polar Pca2₁ HfO<sub>2</sub> with cation-site fractions of 6.25% La and 6.25% Ta, (001) film with ε<sub>xx</sub> = ε<sub>yy</sub> = +2% in the film plane, one quasirandom Hf<sub>28</sub>La<sub>2</sub>Ta<sub>2</sub>O<sub>64</sub> supercell, monodomain, index 1 for the long axis, index 3 for the polarization direction relative to fluorite by r2SCAN (remark: not checked against measurements) -> second-order elastic constant C11 78 GPa, second-order elastic constant C22 331 GPa, second-order elastic constant C33 331 GPa, second-order elastic constant C23 89 GPa, second-order elastic constant C13 7 GPa, second-order elastic constant C12 4 GPa
single F-for-O substitution in an amorphous InGaZnO<sub>4</sub> model obtained by cooling at 3 K ps⁻¹, on O site, pre-defect bond distances to Zn/In/In = 1.99/2.03/2.05 Å by HSE06 (relaxed in HSE06) (remark: a learned potential made the glass; not checked against measurements; one site in one model; the ion has left its site, so it's more like an interstitial near a neutral vacancy) -> transition level (+/-) below E<sub>c</sub> -0.62 eV